Calculated properties

[PBEsol] monoclinic GeTe [#8], In atom occupying a Ge lattice site (In_Ge), -1.5% biaxial strain in the (11-20) plane, 1/16 doping: lattice constant a = 7.102 Å, lattice constant b = 4.194 Å, c lattice constant = 4.178 Å, ⟨d_NN⟩ (dopant site, 6-fold coordination) = 3.009 Å, change in average atomic volume = 0.367 %
[PBEsol] cubic Co4ZrSc [#216], Pd atom occupying a Co lattice site (Pd_Co), 1-in-16 replacement (remark: doubtful): lattice constant a = 6.837 Å, change in average atomic volume = 3.121 %
[PBEsol] Heusler Co2MnSi [#225], Pt atom occupying a Co lattice site (Pt_Co), 1-in-16 replacement: lattice constant a = 5.601 Å, ⟨d_NN⟩ (dopant site, 8-fold coordination) = 2.510 Å, change in average atomic volume = 2.257 %
[r2SCAN] ordered W0.5Mo0.5S1.5Se0.5, two-dimensional (2D) nanosheet: lattice constant a = 3.219 Å, lattice constant b = 5.567 Å, out-of-plane distance between the outermost atoms = 3.263 Å
[LDA] MgCdTe2 [P4/mmm], V substituting for Cd, 1 in 8: lattice constant a = 4.169 Å, c lattice constant = 5.878 Å, ⟨d_NN⟩ (dopant site, 6-fold coordination) = 2.775 Å, change in average atomic volume = -1.197 %
[r2SCAN+D3(BJ)] trigonal ordered PtS0.5SeTe0.5 [#156], Cl atom occupying a Te lattice site (Cl_Te), 11.1% Cl-doped: lattice constant a = 3.763 Å, c lattice constant = 10.20 Å, ⟨d_NN⟩ (dopant site, 3-fold coordination) = 2.552 Å, change in average atomic volume = -0.001 %
[rev-vdW-DF2] monoclinic ordered W0.25Mo0.75STe [#6], In atom occupying a Mo lattice site (In_Mo) (site 3 of 3), 1-in-6 replacement: lattice constant a = 5.882 Å, lattice constant b = 3.393 Å, c lattice constant = 13.60 Å, ⟨d_NN⟩ (dopant site, 6-fold coordination) = 2.751 Å, change in average atomic volume = 3.768 %
[r2SCAN] tetragonal Cs2FI [#127], Se atom occupying an I lattice site (Se_I), 1-in-8 replacement: lattice constant a = 8.859 Å, c lattice constant = 4.174 Å, ⟨d_NN⟩ (dopant site, 14-fold coordination) = 4.098 Å, change in average atomic volume = -0.993 %